{"formula": "RbLuTe2", "sg": "R-3m", "xc": "G₀W₀@r²SCAN (with r²SCAN's spin-orbit coupling added)", "calculated least direct gap by G0W0 with spin-orbit coupling [eV]": 3.28, "calculated excess of the least direct gap over the band gap by G0W0 with spin-orbit coupling [eV]": 0.86}
{"formula": "RbLuSe2", "sg": "R-3m, rhombohedral", "xc": "G₀W₀@r²SCAN (with r²SCAN's spin-orbit coupling added)", "calculated least direct gap by G0W0 with spin-orbit coupling [eV]": 4.17, "calculated excess of the least direct gap over the band gap by G0W0 with spin-orbit coupling [eV]": 0.75}